DFT results

Task: estimate the RPBE on rescaled r²SCAN geometries result for C at a vacancy trap site in rhenium (#194) (remark: not checked against measurements).
Answer: log10 of the vacancy concentration per host atom required to trap 50% of the C at 100 °C -8.4, log10 of the vacancy concentration per host atom required to trap 50% of the C at 400 °C -5.1 and log10 of the vacancy concentration per host atom required to trap 50% of the C at 800 °C -3.6

Q: What does r²SCAN+rVV10 on rescaled r²SCAN geometries give for carbon trapped by the silicon vacancy in nickel disilicide (#225) (remark: not checked against measurements)?
A: The log10 of the vacancy concentration per host atom required to trap 50% of the C at 100 °C is -10.4, the log10 of the vacancy concentration per host atom required to trap 50% of the C at 400 °C is -5.6 and the log10 of the vacancy concentration per host atom required to trap 50% of the C at 800 °C is -3.4.